DFT results

## Ni3HgAlGa (Pmmm), under biaxial strain of -1% in the (001) plane
DFT (r2SCAN) results
DOS near EF (about ±0.4 eV): 0.453 states/eV per atom
ΔE vs. the undeformed cell: 1.699 meV atom⁻¹
direction-averaged in-plane stress σip (positive for tension): -2.017 GPa